## Ru<sub>5</sub>TaHf<sub>4</sub> (P4/mmm)
DFT (r2SCAN) results
bulk modulus: 219 GPa

## CoBa<sub>3</sub>Sb<sub>2</sub>O<sub>9</sub> (P-3m1)
r2SCAN+U results
mean Bader basin volume (Ba): 21.3 Å³
mean Bader basin volume (Co): 9.1 Å³
mean Bader basin volume (Sb): 8.9 Å³
mean Bader basin volume (O): 12.8 Å³

## GaPd<sub>5</sub>Sb (P4/mmm)
DFT (r2SCAN) results
mean Bader charge (Pd): -0.25 e
mean Bader charge (Ga): 0.69 e
mean Bader charge (Sb): 0.58 e

## W<sub>4</sub>Nb<sub>2</sub>Ta<sub>3</sub> (C2/m)
DFT (r2SCAN) results
states at the Fermi level per eV per atom of its element (Ta 5d): 0.61
states at the Fermi level per eV per atom of its element (Nb 4d): 0.83
states at the Fermi level per eV per atom of its element (W 5d): 0.55

## Ga<sub>3</sub>Re (P4<sub>2</sub>/mnm)
DFT (r2SCAN) results
reflectance (450 nm): 38 %
reflectance (550 nm): 37 %
reflectance (633 nm): 40 %
reflectance (650 nm): 41 %

## La6FeNi2 (P21/c)
DFT (r2SCAN) results
electrons per atom (filled shells, La 5d): 2.3
band centre from the Fermi level (filled shells, La 5d): -1.48 eV
electrons per atom (filled shells, La 4f): 0.2
band centre from the Fermi level (filled shells, La 4f): -1.28 eV
electrons per atom (filled shells, Fe 3d): 7.0
band centre from the Fermi level (filled shells, Fe 3d): -1.42 eV

## C7H3Cl2NO4 (P-1)
hybrid DFT (HSE06) results
computed band gap: 3.36 eV

## C<sub>9</sub>H<sub>9</sub>F<sub>3</sub>N<sub>2</sub>O<sub>3</sub>S (P2<sub>1</sub>)
hybrid DFT (HSE06) results
computed least direct gap: 4.57 eV
computed band gap with spin-orbit coupling: 4.56 eV

## HfFeF<sub>6</sub> (Immm)
GW (G₀W₀@r2SCAN) results
computed band gap: 5.27 eV

## C<sub>4</sub>H<sub>4</sub>CuO<sub>6</sub> (P2<sub>1</sub>2<sub>1</sub>2)
r2SCAN+rVV10 results
electron mass (along c): 12 m_e
electron mass (along a): 46 m_e

## Heusler SnMnRh<sub>2</sub> (Fm-3m)
DFT (r2SCAN) results
reflectance (450 nm): 38 %
reflectance (550 nm): 44 %
reflectance (633 nm): 46 %
reflectance (650 nm): 46 %

## Cu<sub>2</sub>AgF<sub>6</sub> (P2<sub>1</sub>/c)
DFT (r2SCAN) results
computed band gap: 0.61 eV